low-density amorphous InGaZnO4 (4.75 g/cm³), O atom (neighbours Ga at 1.92 Å (which has 3 O), Zn at 2.03 Å (4 O), In at 2.23 Å (5 O), In at 2.33 Å (5 O); 2.68 Å from the defect) at interstitial H (charge -1; as H on metal; nearest metals Ga at 1.6 Å, In at 2.2 Å, Zn at 3.5 Å, Zn at 3.8 Å and In at 4.0 Å) by LAK on r2SCAN geometries (remark: such values missed their lab check; a learned potential made the glass; usually not the lowest form at this charge) -> C_Q(¹⁷O) -3.00 MHz, quadrupolar asymmetry 0.64